Computed values

When the band of the O-H stretch of weakly hydrogen-bonded OH bonded to Si (the lower in wavenumber of 2 such; one mode per cell) at the reacting site after the step Hf-O-H* + AlMe3 → Hf-O-AlMe2* + CH4 (earlier: HfCl4 binds at O-H and loses Cl as HCl, then H2O replaces the grafted group's Cl with OH, releasing HCl (three times)) on (101)-oriented alpha-cristobalite SiO2 with 4.9 Q3 Si-OH surface sites per nm² (supercell cross-section 1.6 nm²) is calculated with DFT-PBEsol (remark: not checked against measurements; the product may have lower forms), the infrared intensity (per cell, field normal to the surface) is 230 km/mol.